First-principles data

Formula	Space group	System	Method	Formation energy of a pair of neighbouring anti-site defects [eV]
HfReSi	P-62m	Hf and Re on each other's sites, charge: 0	r2SCAN	3.43
Ba2BiInS5	Cmc21	Bi and In on each other's sites, charge: 0	r2SCAN+rVV10	0.76